DFT results

Within RPBE//rev-vdW-DF2, the reaction RuCl4* + AlCl2* → AlCl3* + RuCl3* on Al/Ru-terminated RuAl(110) (remark: this method puts whole depositions too far uphill) is found to have an energy change of the surface reaction, each species adsorbed on its own of 0.42 eV.
the reaction Al(Me-amd)I2* → AlI2* + Me-amd* on Al/Cu-terminated θ-CuAl2(101) (Me-amd: N,N'-dimethylacetamidinate) was studied in optB88-vdW//rev-vdW-DF2 (remark: this method puts whole depositions too far uphill), where its energy change of the surface reaction, each species adsorbed on its own equals 0.40 eV.
NH3(ads) → NH2(ads) + H(ads) on Rh(111) at a PF3 precoverage of 3.0 nm⁻² (1.01 nm² cell) was studied in rev-vdW-DF2 (remark: not checked against measurements), where its energy change of the surface reaction, each species adsorbed on its own equals 0.22 eV.
Within RPBE//rev-vdW-DF2, ZrBr4* + AlI3* → AlBrI3* + ZrBr3* on the Al-terminated D023 ZrAl3(110) surface (remark: this method puts whole depositions too far uphill) is found to have an energy change of the surface reaction, each species adsorbed on its own of 1.20 eV.